## Th$_{3}$OsTe$_{2}$ [C2/m, no. 12]
HSE06 results
calculated E$_{g}$: 0.00 eV

## (021)-oriented Li$_{4}$PdSn surface [Cmcm, no. 63]
RPBE results
RPBE ΔE$_{ads}$(*H): 0.06 eV
RPBE ΔE$_{ads}$(*S): -1.51 eV
DFT-RPBE ΔΔE_ads(H − S): 1.58 eV